Computed values

r2SCAN run on Pb₄GeTe₅ (I4, #79) finished: volume per atom = 33.7 Å³/atom